Formula & Space group & Method & Average interband dielectric loss factor ε″ over the 800–2500 nm band \\
\hline
Zr2Zn3In & Fmmm & DFT-r2SCAN & 25 \\
ScRu5Ga6 & Immm & DFT-r2SCAN & 33 \\
trigonal Ti$_6$Al$_2$O & P$\bar{3}$m1 & DFT-r2SCAN & 39 \\
orthorhombic Ti$_2$Au$_8$Al & Immm & DFT-r2SCAN & 40 \\
orthorhombic SrGa & Cmcm & DFT-r2SCAN & 17 \\
YPd8P2 & C2/m & DFT-r2SCAN & 43 \\
rhombohedral YZr$_6$Sn$_4$ & R$\bar{3}$m & DFT-r2SCAN & 36 \\
rhombohedral Co$_2$Ir$_3$ & R$\bar{3}$m & DFT-r2SCAN & 84 \\
hexagonal LaMn$_2$Al$_9$ & P6/mmm & DFT-r2SCAN & 34 \\
orthorhombic LaYC & Pmmn & r²SCAN+rVV10 & 13 \\
monoclinic Pd$_7$Cu$_4$Ag & C2/m & DFT-r2SCAN & 49 \\
SmNi2Ge2 & I4/mmm & DFT-r2SCAN & 22 \\
tetragonal SrAgSn$_3$ & I4mm & DFT-r2SCAN & 27 \\
orthorhombic Y$_2$MgGa$_3$ & Fmmm & DFT-r2SCAN & 29 \\
tetragonal Pd$_6$CuAs & I4/mmm & DFT-r2SCAN & 40 \\
SrPd8Ga4 & I4/mmm & DFT-r2SCAN & 41 \\